[HSE06] lead(IV) oxide (#87): calculated direct band gap = 1.53 eV, calculated band gap with SOC = 1.38 eV, calculated minimum direct band gap with spin-orbit coupling = 1.54 eV; vs lab value: PbO2 (β, P42/mnm): optical gap = 1.7 eV